NiB (Cmcm) (+2% biaxial strain in the (001) plane) was studied in DFT (PBEsol), where its d_max from Ni to its first coordination shell equals 2.179 Å and its strain component in the direction normal to (001) equals -1.870 %.